Calculated properties

beta-silicon nitride, Ta interstitial, charge +1, spin 1, about S6 symmetry, nucleus: N with 3 Si at 1.71 to 1.73 Å, 4.46 Å from the atom with the most spin, mean of 6 alike by DD-PBE0 on HSE06 geometries → ¹⁴N isotropic hyperfine coupling constant 0.53 MHz, axial part b of the ¹⁴N hyperfine interaction (A∥ = a_iso + 2b) 0.10 MHz, ¹⁴N NQCC -2.42 MHz, N↑ − N↓ in the atom's Voronoi cell 0.002 electrons